First-principles data

According to r²SCAN+rVV10 with HSE06 band edges, KCl(100) on top of SnO$_{2}$(100), fit 2 has a VBO (film relative to the substrate) of 0.887 eV and a CBO (film relative to the substrate) of 4.63 eV.
According to r²SCAN+rVV10 with HSE06 band edges, SrZnF$_{4}$(001) on top of GaP(100) has a VBO (film relative to the substrate) of -6.53 eV and a CBO (film relative to the substrate) of -1.09 eV.
According to r²SCAN+rVV10 with HSE06 band edges, KF(100) on top of CdP$_{2}$(100), fit 2 has a VBO (film relative to the substrate) of -4.48 eV and a CBO (film relative to the substrate) of 1.81 eV.
According to r²SCAN+rVV10 with HSE06 band edges, AgCl(100) on top of InAs(100) has a VBO (film relative to the substrate) of -1.32 eV and a CBO (film relative to the substrate) of 0.746 eV.
According to r²SCAN+rVV10 with HSE06 band edges, MgH$_{2}$(100) on top of hexagonal MoTe$_{2}$(0001) has a VBO (film relative to the substrate) of -1.83 eV and a CBO (film relative to the substrate) of 1.84 eV.
According to r²SCAN+rVV10 with HSE06 band edges, F-43m ZnSe(100) on I-4 Cu2ZnSnS4(100) has a VBO (film relative to the substrate) of -0.319 eV and a CBO (film relative to the substrate) of 0.693 eV.
At the r²SCAN+rVV10 with HSE06 band edges level, HfSe$_{2}$(0001) on top of rhombohedral Al$_{2}$O$_{3}$(0001) shows a VBO (film relative to the substrate) of 1.45 eV and a CBO (film relative to the substrate) of -5.74 eV.
According to r²SCAN+rVV10 with HSE06 band edges, Ca$_{3}$VN$_{3}$(100) on top of ScAlN$_{2}$(010) [wurtzite (10-10)] has a VBO (film relative to the substrate) of 1.48 eV and a CBO (film relative to the substrate) of -0.821 eV.